DFT results

compound & space group & system & theory & result \\
\hline
Ta2GaC MAX phase & P63/mmc & Ag substituting for Ga, 1 in 8 & r2SCAN meta-GGA & a-axis lattice constant 3.112 angstrom; lattice constant c 13.64 angstrom; mean distance between the dopant and its 12 nearest neighbours 2.989 angstrom; relative change in mean atomic volume 0.927 % \\
TlCO2H & Pnna & - & HSE06 hybrid DFT & a-axis lattice constant 7.105 angstrom; lattice constant b 8.169 angstrom; lattice constant c 6.056 angstrom; calculated density 4.713 g/cc; average nearest-neighbor distance ⟨d_NN⟩ 1.466 angstrom; minimum interatomic distance 1.107 angstrom \\
CsIF & I4/mmm & - & r2SCAN meta-GGA & a-axis lattice constant 4.396 angstrom; lattice constant c 21.40 angstrom; calculated density 4.478 g/cc; average nearest-neighbor distance ⟨d_NN⟩ 2.721 angstrom; minimum interatomic distance 2.625 angstrom \\
GaSc3O & P63/mmc & indium atom occupying a gallium lattice site (In_Ga), 1 in every 6 substituted & r2SCAN meta-GGA & a-axis lattice constant 6.152 angstrom; lattice constant c 5.126 angstrom; mean distance between the dopant and its 12 nearest neighbours 3.122 angstrom; relative change in mean atomic volume 1.356 % \\
CrU2N3 & Immm & sulfur atom occupying a nitrogen lattice site (S_N) (next to 2 Cr), 16.7% S-doped & DFT (PBEsol) & a-axis lattice constant 3.314 angstrom; lattice constant b 3.837 angstrom; lattice constant c 12.34 angstrom; mean distance between the dopant and its 2 nearest neighbours 2.077 angstrom; relative change in mean atomic volume 8.350 % \\
AlPd4YMg2 & R-3m & - & r2SCAN meta-GGA & a-axis lattice constant 4.540 angstrom; lattice constant c 22.73 angstrom; calculated density 7.245 g/cc; average nearest-neighbor distance ⟨d_NN⟩ 2.626 angstrom; minimum interatomic distance 2.517 angstrom \\
ZnCd2Se3 & Imm2 & arsenic atom occupying a selenium lattice site (As_Se) (next to 2 Cd and 2 Zn), 1 in every 15 substituted & r2SCAN meta-GGA & a-axis lattice constant 4.206 angstrom; lattice constant b 12.58 angstrom; lattice constant c 6.029 angstrom; mean distance between the dopant and its 4 nearest neighbours 2.508 angstrom; relative change in mean atomic volume -0.195 % \\
wurtzstannite HgCu2GeS4 & - & tellurium atom occupying a sulfur lattice site (Te_S) (site 2 of 3), 1 in every 16 substituted & r2SCAN meta-GGA & a-axis lattice constant 7.774 angstrom; lattice constant b 6.576 angstrom; lattice constant c 6.382 angstrom; mean distance between the dopant and its 4 nearest neighbours 2.592 angstrom; relative change in mean atomic volume 2.463 % \\
VPt3 & Pm-3m & Nb substituting for Pt, 1 in 24 & r2SCAN meta-GGA & a-axis lattice constant 3.906 angstrom; mean distance between the dopant and its 12 nearest neighbours 2.760 angstrom; relative change in mean atomic volume 0.590 % \\
Ni2PdSc3 & P4/mmm & - & r2SCAN meta-GGA & a-axis lattice constant 3.184 angstrom; lattice constant c 9.669 angstrom; calculated density 6.074 g/cc; average nearest-neighbor distance ⟨d_NN⟩ 2.747 angstrom; minimum interatomic distance 2.723 angstrom \\
CaSi2 & I41/amd & Sr substituting for Ca, 1 in 18 & r2SCAN meta-GGA & a-axis lattice constant 4.273 angstrom; lattice constant c 13.53 angstrom; mean distance between the dopant and its 12 nearest neighbours 3.219 angstrom; relative change in mean atomic volume 0.642 % \\
Lu2SiO5 & P21/c & cobalt atom occupying a silicon lattice site (Co_Si), 1 in every 4 substituted & r2SCAN meta-GGA & a-axis lattice constant 9.113 angstrom; lattice constant b 6.646 angstrom; lattice constant c 6.646 angstrom; mean distance between the dopant and its 4 nearest neighbours 1.787 angstrom; relative change in mean atomic volume 1.902 % \\